Simulation summary

When MgSc2Se2Te2 (space group C2) (on the lattice of MgAl2Se2Te2) is calculated with r²SCAN, the CBM effective mass is 1.42 m_0.

When LaCuN₃ (space group R3̄m, No. 166) (lattice parameters set to LaCuO₃ values) is calculated with LDA, the average DOS within approximately ±0.4 eV of the Fermi level is 0.694 states/eV per atom.